1. Si at the Σ3 (111)[1-10] symmetric tilt grain boundary in fcc Al, one solute atom per 0.83 nm²: RPBE (remark: the same calculation in r2SCAN missed its lab check) ΔE_seg for the most stable segregation site, bulk Al substitutional reference (negative = attractive) -0.02 eV